According to r2SCAN on HSE06 geometries, the Ga-N pair (GaZr–NO) in baddeleyite (ZrO2) (charge +3, spin 1/2, on the O site with 3 Zr at a mean 2.09 Å, about C1 symmetry, nucleus: Zr with 7 O at 2.03 to 2.43 Å, 3.44 Å from the atom with the most spin) (remark: the isotropic part lacks core polarization; in a test radical the isotropic part was over 25% off the all-electron value) has a ⁹¹Zr dipolar hyperfine term T (A∥ = a_iso + 2T) of -1.15 MHz.